DFT results

In3AlSbAs3 (Pmm2), at 2 GPa
functional: PBEsol
lowest optical phonon at the zone centre (negative if imaginary): 38.43 cm⁻¹

In2Ga3Al2P7 (R3m)
functional: r²SCAN
lowest optical phonon at the zone centre (negative if imaginary): 40.34 cm⁻¹
mean lattice thermal conductivity at 300 K: 27.05 W/(m K)
lattice thermal conductivity across the c axis at 300 K: 32.62 W/(m K)
lattice thermal conductivity along the c axis at 300 K: 15.90 W/(m K)
mean lattice thermal conductivity at 300 K with a single isotope of each element: 27.51 W/(m K)

GeSc2Te4 (R-3m), +1.5% biaxial strain in the (0001) plane
functional: r2SCAN+rVV10
lowest optical phonon at the zone centre (negative if imaginary): 43.48 cm⁻¹

LiRbKAs (F-43m)
functional: PBEsol
lowest optical phonon at the zone centre (negative if imaginary): -89.57 cm⁻¹

MnZn2CoSe4 (P-42m), +1.5% uniaxial strain along [001]
functional: PBEsol
remark: doubtful
lowest optical phonon at the zone centre (negative if imaginary): 57.72 cm⁻¹

GaAl2AsSb2 (P3m1)
functional: r²SCAN
lowest optical phonon at the zone centre (negative if imaginary): 33.40 cm⁻¹
mean lattice thermal conductivity at 300 K: 21.54 W/(m K)
lattice thermal conductivity across the c axis at 300 K: 25.20 W/(m K)
mean lattice thermal conductivity at 300 K with a single isotope of each element: 21.91 W/(m K)

TaIrRhAl (I-4m2)
functional: PBEsol
lowest optical phonon at the zone centre (negative if imaginary): 123.8 cm⁻¹
resistivity from phonons at 300 K (in the basal plane): 53.19 μΩ cm
resistivity from phonons at 300 K (along c): 16.84 μΩ cm
electron-phonon coupling constant λ: 0.292
electrons' mean free path at 300 K: 8.382 nm

BeMgSi2As4 (I-42m), on the lattice of BeMgGe2As4
functional: r²SCAN
lowest optical phonon at the zone centre (negative if imaginary): 103.6 cm⁻¹

Ti2CrMn2Fe (C2/m), on the lattice of Zr2CrMn2Fe
functional: PBEsol
remark: doubtful
lowest optical phonon at the zone centre (negative if imaginary): 162.3 cm⁻¹

Pb3SnS4 (R-3m), -1.2% biaxial strain in the (0001) plane
functional: SevenNet-0 (machine-learned potential)
lowest optical phonon at the zone centre (negative if imaginary): -49.85 cm⁻¹

ScAuF4 (P4/mmm)
functional: PBEsol
lowest optical phonon at the zone centre (negative if imaginary): -39.75 cm⁻¹

Zn2CdHgS3Se (Pm), -1.2% biaxial strain in the (001) plane
functional: PET-OMAD-S (machine-learned potential)
lowest optical phonon at the zone centre (negative if imaginary): 24.77 cm⁻¹